First-principles data

Formula & Space group & Theory & Result \\
\hline
Heusler InPd2Lu & - & r2SCAN & mean on site force constant (Lu) 120 N/m; mean on site force constant (Pd) 60 N/m; mean on site force constant (In) 101 N/m \\
Ba3Ge6O12N2 & #147 & r2SCAN & mean on site force constant (Ba) 67 N/m; mean on site force constant (Ge) 573 N/m; mean on site force constant (O) 248 N/m; mean on site force constant (N) 393 N/m \\
K2NaAlO3 & Cmme & r2SCAN & mean on site force constant (K) 57 N/m; mean on site force constant (Na) 68 N/m; mean on site force constant (Al) 435 N/m; mean on site force constant (O) 191 N/m \\
PdEuKO3 & #12 & r2SCAN & mean on site force constant (K) 46 N/m; mean on site force constant (Eu) 174 N/m; mean on site force constant (Pd) 340 N/m; mean on site force constant (O) 147 N/m \\
Sr5Cu2O8 & I4/mmm & r2SCAN & mean on site force constant (Sr) 123 N/m; mean on site force constant (Cu) 365 N/m; mean on site force constant (O) 150 N/m \\
Ba2CaWN4 & Fddd & r2SCAN & mean on site force constant (Ba) 79 N/m; mean on site force constant (Ca) 133 N/m; mean on site force constant (W) 813 N/m; mean on site force constant (N) 215 N/m \\
trizirconium tetranitride & #166 & r2SCAN & mean on site force constant (Zr) 295 N/m; mean on site force constant (N) 229 N/m \\
TiMn2O6 & #162 & r2SCAN+U & mean on site force constant (Mn) 449 N/m; mean on site force constant (Ti) 231 N/m; mean on site force constant (O) 236 N/m \\
Ru2MgSc3 & #123 & r2SCAN & mean on site force constant (Sc) 122 N/m; mean on site force constant (Mg) 54 N/m; mean on site force constant (Ru) 140 N/m \\
zinc germanium diphosphide & #115 & r2SCAN & mean on site force constant (Zn) 131 N/m; mean on site force constant (Ge) 201 N/m; mean on site force constant (P) 194 N/m \\
BaBePO4F & #9 & r2SCAN & mean on site force constant (Ba) 79 N/m; mean on site force constant (Be) 280 N/m; mean on site force constant (P) 1053 N/m; mean on site force constant (O) 363 N/m; mean on site force constant (F) 120 N/m \\
dithallium chromate & #12 & r2SCAN & mean on site force constant (Tl) 33 N/m; mean on site force constant (Cr) 956 N/m; mean on site force constant (O) 232 N/m \\
cubic double perovskite strontium aluminum tantalate & - & r2SCAN & mean on site force constant (Sr) 109 N/m; mean on site force constant (Al) 285 N/m; mean on site force constant (Ta) 563 N/m; mean on site force constant (O) 220 N/m \\
BaNdInO4 & P21/c & r2SCAN & mean on site force constant (Ba) 91 N/m; mean on site force constant (Nd) 230 N/m; mean on site force constant (In) 284 N/m; mean on site force constant (O) 139 N/m \\
In8CoHo2 & #123 & r2SCAN & mean on site force constant (Ho) 104 N/m; mean on site force constant (Co) 103 N/m; mean on site force constant (In) 82 N/m \\
inverse spinel nickel(II) aluminate & #91 & r2SCAN+U & mean on site force constant (Ni) 258 N/m; mean on site force constant (Al) 354 N/m; mean on site force constant (O) 274 N/m \\
spinel MgLu2Se4 & - & r2SCAN+rVV10 & mean on site force constant (Lu) 132 N/m; mean on site force constant (Mg) 85 N/m; mean on site force constant (Se) 109 N/m \\
Mn3Ag2S6 & #12 & r2SCAN & mean on site force constant (Ag) 49 N/m; mean on site force constant (Mn) 145 N/m; mean on site force constant (S) 100 N/m \\
Lu6RuO12 & R-3 & r2SCAN & mean on site force constant (Lu) 219 N/m; mean on site force constant (Ru) 517 N/m; mean on site force constant (O) 178 N/m \\
Bi2ZnBa2 & #72 & r2SCAN+rVV10 & mean on site force constant (Ba) 52 N/m; mean on site force constant (Zn) 64 N/m; mean on site force constant (Bi) 68 N/m \\
AlNiY3S7 & #173 & r2SCAN & mean on site force constant (Y) 118 N/m; mean on site force constant (Ni) 89 N/m; mean on site force constant (Al) 224 N/m; mean on site force constant (S) 126 N/m \\
ZnRb4Sb2 & #166 & r2SCAN+rVV10 & mean on site force constant (Rb) 21 N/m; mean on site force constant (Zn) 99 N/m; mean on site force constant (Sb) 72 N/m \\
thallium monochloride & #63 & r2SCAN+rVV10 & mean on site force constant (Tl) 30 N/m; mean on site force constant (Cl) 28 N/m \\
Ba2PrRuO6 & C2/m & r2SCAN & mean on site force constant (Ba) 78 N/m; mean on site force constant (Pr) 240 N/m; mean on site force constant (Ru) 534 N/m; mean on site force constant (O) 156 N/m \\